DFT results

AuGa<sub>3</sub>Y (space group I4mm, tetragonal) | DFT (r2SCAN) | dip position in the reflection spectrum 390 nm | reflectance at the dip 57 %